At the PBEsol on rescaled r2SCAN geometries (VASP) level, Li in an interstitial site at the intrinsic (111) stacking fault in gallium phosphide (No. 216) (charge state +1, relative to its most stable bulk site on the lower-energy side of the polar fault) (remark: not checked against measurements; uncertain by about 0.005 eV from the potential step across the fault) shows a site energy at 1.6 Å from the fault center toward the cation face, next to 3 P and 3 Ga of -0.027 eV and a site energy E_site for a position adjacent to 4 P and offset 4.3 Å from the middle of the fault toward the anion-polar face of -0.011 eV.
At the r2SCAN+rVV10 on rescaled PBEsol geometries level, the solute element Si at the (110)-oriented free surface of molybdenum (No. 229) ((5 4 -1) vicinal without reconstruction, 11.5 Å wide terraces separated by steps running along [1-11], Si–Si spacing 8.1 Å parallel to the steps, with respect to Si replacing an outermost-layer Mo atom midway between steps) (remark: not checked against measurements) shows a site energy for substitution of a step-edge Mo atom of -0.30 eV, a site energy of the solute embedded in the lower terrace in place of a top-layer molybdenum atom at the step foot of 0.89 eV, a site energy as a step-attached adatom (extra Mo atom referenced to the bulk) of 0.14 eV and a site energy as a terrace adatom (extra Mo atom referenced to the bulk) of 0.94 eV.
According to r2SCAN (VASP), tin on a phosphorus site at a coherent twin boundary (CTB) on (111) in indium phosphide (No. 216) (rotation twin, q = -1, ΔE = E(defect at twin) − E(defect in bulk on the polar fault's lower-energy side)) (remark: not checked against measurements; uncertain by about 0.005 eV from the potential step across the fault) has an E_seg (hexagonal stacking, 1.3 Å from the fault midplane toward the cation face) of 0.010 eV, a site energy E_site in cubic (ABC) stacking at a distance of 2.1 Å from the central plane of the fault in the anion-face direction of 0.006 eV, a site energy at 4.7 Å from the fault center toward the cation face (cubic stacking) of 0.015 eV and a site energy E_site in cubic (ABC) stacking at a distance of 5.6 Å from the central plane of the fault in the anion-face direction of 0.000 eV.
According to PBEsol on rescaled r2SCAN geometries (VASP), interstitial Ar at the coherent twin boundary on (111) in Si (Fd-3m) (charge 0, relative to its lowest site in the bulk) (remark: not checked against measurements) has an E_seg (0.0 Å from the fault midplane, coordinated by 6 Si) of -1.593 eV.